Computed values

r²SCAN+rVV10 run on α-cristobalite SiO2(101) with a single-silanol density of 4.9 nm⁻², reaction O-SiMe(NMe2)2* + H2O → O-SiMe(NMe2)(OH)* + HNMe2 (co-reactant's ligand exchange; following O-H* + SiMe(NMe2)3 → O-SiMe(NMe2)2* + HNMe2; the grafted Si is bonded to one O of the surface), calculated in a cell of 1.63 square nanometers finished: length of the newly formed Si–O bond in the product = 1.69 Å, length of the newly formed H–O bond in the product = 0.97 Å